When triclinic C12H8CdN2O3S2 (P-1) is calculated with r2SCAN+rVV10, the shear modulus is 9.2 GPa, the Young's modulus is 24.1 GPa, the Poisson ratio is 0.31, the density is 2.27 g/cm³, the hydrostatic bulk modulus is 21.1 GPa and the universal anisotropy index is 2.5. We ran DFT (r2SCAN) on In2Sn2O7 (Fd-3m) and found that its shear modulus is 80.8 GPa, its Young's modulus is 212 GPa, its Poisson ratio is 0.31, its density is 7.17 g/cm³, its hydrostatic bulk modulus is 187 GPa and its universal anisotropy index is 0.64. When tetragonal GeNi9Ti2 (P4/mmm) is calculated with DFT (r2SCAN), the shear modulus is 106 GPa, the Young's modulus is 272 GPa, the Poisson ratio is 0.29, the density is 8.56 g/cm³, the hydrostatic bulk modulus is 214 GPa and the universal anisotropy index is 0.49. When C15b GdMgNi4 is calculated with DFT (r2SCAN), the shear modulus is 61.0 GPa, the Young's modulus is 159 GPa, the Poisson ratio is 0.30, the density is 8.19 g/cm³, the hydrostatic bulk modulus is 131 GPa and the universal anisotropy index is 0.15. When tetragonal Au3NbPd4 (I4/mmm) is calculated with DFT (r2SCAN), the shear modulus is 52.4 GPa, the Young's modulus is 143 GPa, the Poisson ratio is 0.36, the density is 14.3 g/cm³, the hydrostatic bulk modulus is 176 GPa and the universal anisotropy index is 0.61. When HfSbSe4 (C2/m) is calculated with r2SCAN+rVV10, the shear modulus is 19.4 GPa, the Young's modulus is 48.3 GPa, the Poisson ratio is 0.25, the density is 6.48 g/cm³, the hydrostatic bulk modulus is 25.0 GPa and the universal anisotropy index is 3.7. We ran DFT (r2SCAN) on Mg3Ag2Al (P4/mmm) and found that its shear modulus is 23.5 GPa, its Young's modulus is 63.0 GPa, its Poisson ratio is 0.34, its density is 4.76 g/cm³, its hydrostatic bulk modulus is 64.7 GPa and its universal anisotropy index is 10. We ran DFT (r2SCAN) on orthorhombic IrMgNi (Imma) and found that its shear modulus is 76.9 GPa, its Young's modulus is 202 GPa, its Poisson ratio is 0.31, its density is 10.5 g/cm³, its hydrostatic bulk modulus is 174 GPa and its universal anisotropy index is 0.41. We ran DFT (r2SCAN) on rhombohedral Ga2MgPt2Zn2 (R-3m) and found that its shear modulus is 40.6 GPa, its Young's modulus is 110 GPa, its Poisson ratio is 0.35, its density is 10.2 g/cm³, its hydrostatic bulk modulus is 123 GPa and its universal anisotropy index is 1.7. When tetragonal HfNi2Pd (P4/mmm) is calculated with DFT (r2SCAN), the shear modulus is 89.1 GPa, the Young's modulus is 232 GPa, the Poisson ratio is 0.30, the density is 12.2 g/cm³, the hydrostatic bulk modulus is 197 GPa and the universal anisotropy index is 0.26. We ran DFT (r2SCAN) on rhombohedral Al3La2Rh (R-3m) and found that its shear modulus is 44.8 GPa, its Young's modulus is 114 GPa, its Poisson ratio is 0.28, its density is 6.12 g/cm³, its hydrostatic bulk modulus is 85.2 GPa and its universal anisotropy index is 0.14. We ran DFT (r2SCAN) on monoclinic O6Pb2SbY (C2/m) and found that its shear modulus is 47.2 GPa, its Young's modulus is 127 GPa, its Poisson ratio is 0.35, its density is 8.35 g/cm³, its hydrostatic bulk modulus is 139 GPa and its universal anisotropy index is 2.0.